When Nb3Mo5 (space group Im-3m, cubic) is calculated with r2SCAN, for the best-conducting or the mean polarisation (remark: above a zero of ε1 at 3.17 eV that is too damped to count), the energy of the lowest plasmon for the best-conducting or the mean polarisation is 11.15 eV.